rev-vdW-DF2 run on TiBr4/NiAl(110) adsorption system with a bare substrate, associative (non-dissociative) adsorption at 1.08 nm⁻² finished: shortest Ti_ads–Ni_surf bond distance = 2.28 angstrom
r2SCAN+rVV10 run on TiI4 adsorbed on bare NiSi(010), in the setting Pnma, whose b is the shortest axis, coverage 0.89 per nm², intact (remark: partly dissociated, with a bond stretched by over 18%; the thin slab distorts; the surface is metastable, as it has a lower form; at best metastable, as a reacted form is lower in r2SCAN+rVV10) finished: shortest Ti_ads–Ni_surf bond distance = 2.68 angstrom, shortest Ti_ads–Si_surf bond distance = 2.50 angstrom, shortest I_ads–Si_surf bond distance = 2.75 angstrom, shortest I_ads–Ni_surf bond distance = 2.60 angstrom, maximum change in I–Ti bond length upon adsorption = 0.583 angstrom